Computed values

With r2SCAN, we obtain for the (11-21) surface of TmIrSn in P-62m (terminated by 2 Ir, with 2 Tm beneath) an E_vac − EF of 3.98 eV.